VTlHBr<sub>2</sub> (space group Cmcm) by r2SCAN+U+rVV10 -> ρ 5.81 g/cc, energy above the convex hull of competing phases 50 meV atom⁻¹
FeCrB<sub>2</sub>O<sub>6</sub> (space group R-3) by r2SCAN+rVV10 -> magnetic moment per atom 0.20 μ_B/atom